## gallium arsenide (GaAs), O atom occupying an As lattice site adjacent to a Se atom occupying an As lattice site, charge +1, spin 1/2, about Cs symmetry, nucleus: As with 4 Ga at 2.45 to 2.47 Å, 10.24 Å from the atom with the most spin
r²SCAN on HSE06 geometries results
remark: this charge is never the stable one; the isotropic part lacks core polarization; in a test radical the isotropic part was over 25% off the all-electron value
isotropic hyperfine coupling to arsenic-75: 8.71 MHz
axial component T of the As-75 hyperfine tensor (A∥ = a_iso + 2T): 1.89 MHz